At the r2SCAN on r2SCAN+rVV10 geometries level, a C atom (in C8H24N4O3Ta; bonded to 3 H and N; one of 7 alike) of the adsorbed product of the step O-Ta(NMe2)4* + O3 → O-Ta(NMe2)3(NMeCH2-OOOH)* (earlier: Ta(NMe2)5 binds at O-H and loses NMe2 as HNMe2) on (101) surface of α-cristobalite SiO₂ with a single-silanol density of 4.9 nm⁻² (surface concentration Γ = 0.61 nm⁻²) (remark: the product may have lower forms) shows a Bader charge of C (ground state) of 0.42 e, a Bader charge of C (with the core hole, counting its charge) of -0.75 e, an adsorbate's gain of Bader electrons with the core hole (which overstates the charge transfer) of 0.09 and a range of the initial-state C 1s shifts over the like atoms (highest less lowest) of 0.74 eV. At the r2SCAN on r2SCAN+rVV10 geometries level, a C atom (in C2H5Zn; bonded to 2 H, C and Zn) of reacted ZnEt2 (split into C2H5Zn (on Ta) and C2H5 (on Ta)) on bare Ta(110) surface (surface concentration Γ = 0.81 nm⁻²) (remark: other products may be lower) shows a Bader charge of C (ground state) of -0.32 e. At the DFT (r2SCAN) level, a C interstitial defect in Ta₂N (space group P3̄1m, No. 162) (another low-energy site, C takes the site of one N and kicks it out, C with 6 Ta neighbors and 0.04 Å from the nearest ideal N site, host N off-lattice) shows a Bader charge of C of -2.02 e and a Bader volume of C of 10.6 Å³. According to r2SCAN on r2SCAN+rVV10 geometries, a C atom (in C7H9; bonded to 3 H and C) of the adsorbed product of the step Ru(EtCp)2 → Ru(EtCp)* + EtCp* on bare Ru(0001) (coverage 0.99 per nm²) (remark: the product may have lower forms) has a Bader charge of C (ground state) of 0.05 e, a Bader charge of C (with the core hole, counting its charge) of -1.10 e and an adsorbate's gain of Bader electrons with the core hole (which overstates the charge transfer) of 0.64. At the r2SCAN on r2SCAN+rVV10 geometries level, a C atom (in C2H3O2; bonded to 2 O and C) of reacted acetic acid (split into C2H3O2 (on Hf) and H (on O)) on bare amorphous HfO2 (coverage 0.84 per nm²) (remark: one small patch, and a learned potential made the glass; other products may be lower) shows a Bader charge of C (ground state) of 1.64 e. According to r2SCAN on r2SCAN+rVV10 geometries, a C atom (in CH3; bonded to 3 H, and to O of the surface) of reacted GaMe3 (split into C2H6Ga (on O) and CH3O (with O from the slab, with no bond to the surface)) on clean Cu₂O(111) (surface concentration Γ = 0.81 nm⁻²) (remark: another termination may be more stable; the surface is metastable, as it has a lower form; includes a rearrangement of the slab; other products may be lower) has a Bader charge of C (ground state) of 0.49 e. According to r2SCAN on r2SCAN+rVV10 geometries, a C atom (bonded to 3 H and N; one of 8 alike) of intact adsorbed Ge(NMe2)4 on bare Cu(111) surface (surface concentration Γ = 1.14 nm⁻²) has a Bader charge of C (ground state) of 0.30 e and a range of the initial-state C 1s shifts over the like atoms (highest less lowest) of 0.32 eV. According to DFT (r2SCAN), C incorporated on the P sublattice adjacent to C incorporated on the P sublattice in zinc-blende InP (space group F4̄3m, No. 216) (charge +2, atom: C with 1 C at 1.26 Å and 3 In at 2.35 to 2.53 Å, part of the defect) (remark: leaves out electrons in basins with no nucleus) has a Bader charge of C (ground state) of -0.21 e. According to r2SCAN on r2SCAN+rVV10 geometries, a C atom (in C5H7O2; bonded to 3 H and C; one of 2 alike) of reacted acetylacetone (enol) (split into C5H7O2 (on Y) and H (on O)) on fluorinated bixbyite Y₂O₃(111) slab with 3.1 bridge-site F atoms per nm² of surface (surface concentration Γ = 0.52 nm⁻²) (remark: other products may be lower) has a Bader charge of C (ground state) of -0.04 e, a Bader charge of C (with the core hole, counting its charge) of -1.12 e, an adsorbate's gain of Bader electrons with the core hole (which overstates the charge transfer) of 0.10 and a range of the initial-state C 1s shifts over the like atoms (highest less lowest) of 0.24 eV. According to r2SCAN on r2SCAN+rVV10 geometries, a C atom (in C7H18NSi, which has no bond to the surface; bonded to 2 H and 2 C; one of 2 alike) of reacted trimethyl(pyrrolidino)silane (turned into C7H18NSi (with H from the slab, with no bond to the surface)) on hydroxylated (001) surface of anatase TiO₂ with 4.7 terminal OH groups per nm² (surface concentration Γ = 0.78 nm⁻²) (remark: the real surface's full reconstruction is left out; other products may be lower) has a Bader charge of C (ground state) of 0.00 e, a Bader charge of C (with the core hole, counting its charge) of -1.10 e, an adsorbate's gain of Bader electrons with the core hole (which overstates the charge transfer) of 0.07 and a range of the initial-state C 1s shifts over the like atoms (highest less lowest) of 0.26 eV. At the r2SCAN on r2SCAN+rVV10 geometries level, a C atom (bonded to O and W; one of 3 alike) of intact adsorbed W(CO)6 on bare W(110) surface (surface concentration Γ = 0.88 nm⁻²) (remark: partly dissociated, with a bond stretched by over 18%; at best metastable, as a reacted form is lower) shows a Bader charge of C (ground state) of 0.90 e, a Bader charge of C (with the core hole, counting its charge) of 0.25 e, an adsorbate's gain of Bader electrons with the core hole (which overstates the charge transfer) of 0.93 and a range of the initial-state C 1s shifts over the like atoms (highest less lowest) of 0.23 eV. At the DFT (r2SCAN) level, Ti incorporated on the Si sublattice adjacent to an O interstitial defect in 4H-SiC (4H polytype, -2 charge state, Si site with 4 C neighbors at 1.88–1.89 Å) shows a Bader charge of C (mean over 3 atoms 2.0 Å from the defect's centre) of -2.51 e, a Bader charge of Si (mean over 3 atoms 2.3 Å from the defect's centre) of 2.80 e, a Bader charge of C (mean over 2 atoms 2.9 Å from the defect's centre) of -2.70 e, a Bader charge of C (one atom 3.0 Å from the defect's centre, the lower in value of 2 sorts there) of -2.70 e, a Bader charge of C (one atom 3.0 Å from the defect's centre, the higher in value of 2 sorts there) of -2.63 e and a Bader charge of Si (mean over 2 atoms 3.3 Å from the defect's centre) of 2.74 e. At the r2SCAN on r2SCAN+rVV10 geometries level, a C atom (in C8H13Pt; bonded to 3 H and Pt; C-Pt 2.06 Å) of reacted Pt(MeCp)Me3 (split into C8H13Pt (on Ge and Si) and CH3 (on Si)) on clean p(2×2)-reconstructed Si₀.₅Ge₀.₅(100) surface with asymmetric dimers (surface concentration Γ = 0.82 nm⁻²) (remark: one random arrangement of the alloy; other products may be lower) shows a Bader charge of C (ground state) of -0.19 e, a Bader charge of C (with the core hole, counting its charge) of -1.08 e and an adsorbate's gain of Bader electrons with the core hole (which overstates the charge transfer) of 0.29. According to r2SCAN on r2SCAN+rVV10 geometries, a C atom (in C4H10Ga; bonded to 2 H, C and Ga; one of 2 alike) of the adsorbed product of the step O-H* + GaEt3 → O-GaEt2* + C2H6 on hydroxylated α-Al₂O₃ (0001) facet with bridge-bonded OH at a surface concentration of 15.3/nm² (surface concentration Γ = 0.73 nm⁻²) (remark: the product may have lower forms) has a Bader charge of C (ground state) of -0.33 e. At the r2SCAN on r2SCAN+rVV10 geometries level, a C atom (bonded to 3 F and C; C-F 1.32 to 1.41 Å, C-C 1.50 Å) of intact adsorbed hexafluoroacetylacetone (enol) on pristine β-Ga₂O₃(010) (surface concentration Γ = 0.73 nm⁻²) (remark: the surface is metastable, as it has a lower form; at best metastable, as a reacted form is lower; a bond of the surface opens) shows a Bader charge of C (ground state) of 1.82 e. At the r2SCAN on r2SCAN+rVV10 geometries level, a C atom (bonded to 2 H, N and C; one of 4 alike) of intact adsorbed SiH2(NEt2)2 on bare monoclinic-phase ZrO₂ (1̄11) substrate (surface concentration Γ = 0.75 nm⁻²) shows a Bader charge of C (ground state) of 0.39 e, a Bader charge of C (with the core hole, counting its charge) of -0.74 e, an adsorbate's gain of Bader electrons with the core hole (which overstates the charge transfer) of 0.13 and a range of the initial-state C 1s shifts over the like atoms (highest less lowest) of 0.47 eV.